First-principles data

LiCaMgAlS<sub>4</sub> (No. 7) by DD-r²SCANH → calculated band gap 5.9 eV
Mg<sub>9</sub>Fe<sub>3</sub>Al<sub>8</sub>Si<sub>12</sub>O<sub>48</sub> (No. 5) by r²SCAN+U → calculated band gap 3.4 eV